Computed values

formula	symmetry	measured	theory	theoretical band gap E$_{g}$ [eV]
silicon dioxide (SiO$_{2}$)	#155	SiO2 (phase not stated): band gap = 8.95 eV	HSE06@PBE	7.38
C$_{3}$NTi$_{4}$	#221	-	LDA (VWN)	0.00